DFT results

According to r2SCAN+D3(BJ), a neutral Y-on-La antisite defect ($\mathrm{Y_{La}}$) (site 2 of 3) in La$_{3}$O$_{6}$Y (space group P$\bar{6}$m2, no. 187) (30-atom supercell, elemental reference states) (remark: doubtful: it includes the strain energy of another functional's geometry) has a formation energy of -0.09 eV.

According to GGA-PBEsol, a (100)-oriented surface of inverse perovskite GeOSr$_{3}$ (space group Pnma, no. 62) (t$_{film}$ = 3.5 Å) has an electron affinity (EA) of 2.54 eV.

According to HSE06 hybrid DFT, a (110)-oriented surface of AgCu$_{2}$Zn$_{3}$ (space group P4/mmm, no. 123) (t$_{film}$ = 6.0 Å) has a computed E$_{g}$ of 0.00 eV.

At the r2SCAN meta-GGA level, a neutral C interstitial ($\mathrm{C_{i}}$) in ScSe$_{8}$Zr$_{4}$ (space group R$\bar{3}$m, no. 166) (26-atom supercell, elemental reference states) shows a formation energy of 2.17 eV.

At the PET-OMat-S (machine-learned potential) level, Al$_{3}$CoNi$_{3}$Pt (space group P4mm, no. 99) shows a K$_{0}$ of 177 GPa.

According to GGA-PBEsol, a Nb atom occupying an Al lattice site ($\mathrm{Nb_{Al}}$) in AlCo$_{2}$Si$_{2}$ (space group P$\bar{3}$m1, no. 164) (site fraction 1/6) has a mean density of states in a window of roughly ±0.4 eV centred on E$_{F}$ of 0.307 states/eV per atom.

According to GGA-PBEsol, a C atom occupying a N lattice site ($\mathrm{C_{N}}$) in NRhTi$_{2}$ (space group R$\bar{3}$m, no. 166) (site fraction 1/7) has a mean density of states in a window of roughly ±0.4 eV centred on E$_{F}$ of 0.690 states/eV per atom.

At the r2SCAN meta-GGA level, CuMg$_{2}$Sc$_{3}$ (space group P4/mmm, no. 123) shows an a-axis length of 3.278 Å, a length of lattice vector c of 11.90 Å, a ρ of 3.207 g/cc, an average nearest-neighbour interatomic distance of 2.980 Å and a shortest nearest-neighbor distance of 2.786 Å.

At the N12-SX level, Mg2Nb2O7 (space group C2/m) shows a computed E$_{g}$ of 5.29 eV.

According to HSE06 hybrid DFT, the (100) surface of RbKS (space group Pnma) (12.2 Å film) has a computed E$_{g}$ of 2.33 eV.

At the r2SCAN+rVV10 level, a Zn atom occupying a Ni lattice site ($\mathrm{Zn_{Ni}}$) in NbNiTe$_{5}$ (space group P2$_{1}$/m, no. 11) (site fraction 1/4) shows a mean density of states in a window of roughly ±0.4 eV centred on E$_{F}$ of 0.330 states/eV per atom.

At the PET-MAD-S 1.6 (machine-learned potential) level, BiP$_{3}$Pd$_{8}$ (space group Cm, no. 8) shows an atomic volume of 16.1 Å³ per atom.

According to r2SCAN meta-GGA, a (010)-oriented surface of Ge$_{2}$Pd$_{2}$Pt (space group Cmc2$_{1}$, no. 36) (t$_{film}$ = 13.6 Å) has a workfunction of 4.60 eV.

According to GGA-PBEsol, Ag$_{2}$BaInMg (space group I$\bar{4}$m2, no. 119) (remark: without LO-TO splitting) has a highest optical phonon frequency at Γ of 192 cm-1.

At the r2SCAN meta-GGA level, a (101)-oriented surface of AuZr (space group P4/mmm, no. 123) (t$_{film}$ = 9.8 Å) shows a surface energy γ of 1.51 J m⁻².

According to r2SCAN meta-GGA, the (100) surface of In4GaTe4Se (space group Imm2) (6.4 Å film) has a computed E$_{g}$ of 0.00 eV.

According to r2SCAN meta-GGA, a Fe atom occupying a Pd lattice site ($\mathrm{Fe_{Pd}}$) in PdS$_{6}$Ta$_{2}$ (space group C2/m, no. 12) (site fraction 1/5) (remark: doubtful: it includes the strain energy of another functional's geometry) has an energy of substitution of 0.48 eV.

According to r2SCAN meta-GGA, Hg$_{2}$SSe$_{2}$Zn (space group Cmc2$_{1}$, no. 36) has an atomic volume of 25.9 Å³ per atom.

At the r2SCAN meta-GGA level, the (110) surface of LiNi2Si (space group Fm-3m) (7.7 Å film) shows a surface energy γ of 1.37 J m⁻².

According to rev-vdW-DF2, a Mg atom occupying an In lattice site ($\mathrm{Mg_{In}}$) in Heusler Au$_{2}$HfIn (site fraction 1/8) has a mean density of states in a window of roughly ±0.4 eV centred on E$_{F}$ of 0.291 states/eV per atom.

According to GGA-PBEsol, a (100)-oriented surface of CdK$_{2}$S$_{4}$Sn (space group C2, no. 5) (t$_{film}$ = 10.6 Å) has a surface energy γ of 0.26 J m⁻².

According to OFR2, Cd substituting for Ir in IrO2 (space group Pa-3) (25% Cd) has a mean density of states in a window of roughly ±0.4 eV centred on E$_{F}$ of 0.570 states/eV per atom.

At the MS1 level, a neutral Pd vacancy ($\mathrm{V_{Pd}}$) (site 2 of 2) in Au$_{12}$InPd$_{3}$ (space group P4/mmm, no. 123) (32-atom supercell, elemental reference states) (remark: doubtful: it includes the strain energy of another functional's geometry) shows a formation energy of 0.76 eV.

According to MS1, a Co atom occupying an Ag lattice site ($\mathrm{Co_{Ag}}$) in chalcopyrite silver gallium diselenide (site fraction 1/8) has an energy of substitution of 0.62 eV.

According to DFT-LDA, MgZr5ScSn (space group Amm2) has a formation energy from the elements of -0.20 eV atom⁻¹.

At the HSEsol level, Ni$_{7}$Pd$_{2}$Rh (space group C2, no. 5) shows an atomic volume of 12.1 Å³ per atom.

At the r2SCAN meta-GGA level, a neutral Bi-on-Ca antisite defect ($\mathrm{Bi_{Ca}}$) (site 1 of 2) in BiCa$_{2}$O$_{6}$Sn (space group R3, no. 146) (30-site supercell) shows an average displacement of first-nearest-neighbor atoms away from the defect site of -0.005 Å and a maximum host-atom displacement of 0.189 Å.

According to GGA-PBEsol, BiCuRb$_{5}$Sb (space group R3m, no. 160) has an atomic volume of 39.8 Å³ per atom.

According to r2SCAN meta-GGA, a (110)-oriented surface of MnRuVZn (space group F$\bar{4}$3m, no. 216) (t$_{film}$ = 6.2 Å) (remark: doubtful) has a surface energy γ of 1.95 J m⁻².

In the lab, bulk BaTiO3 (P4mm) shows a smallest direct gap of 3.05 eV (298 K, optical absorption). According to HISS+SOC, a (001)-oriented surface of barium titanium oxide (BaTiO$_{3}$) (space group C2/c, no. 15) (t$_{film}$ = 11.9 Å) has a computed lowest direct bandgap of 6.039 eV.

According to r2SCAN meta-GGA, a neutral N interstitial ($\mathrm{N_{i}}$) in Rh$_{3}$V (space group P6$_{3}$/mmc, no. 194) (supercell size: 24 atoms, chemical potential limit: V-rich) has a formation energy of 0.96 eV.

According to r2SCAN meta-GGA, a neutral native Zn interstitial ($\mathrm{Zn_{i}}$) in Al$_{2}$N$_{8}$Zn$_{3}$Zr$_{3}$ (space group Cm, no. 8) (32-atom supercell, elemental reference states) has a formation energy of 2.93 eV.